{"compound": "HgZnSTe", "space_group": "#186", "method": "HSE", "calculated largest gap near E_F [eV]": 0.605, "calculated E_LUMO − E_HOMO [eV]": 0.605}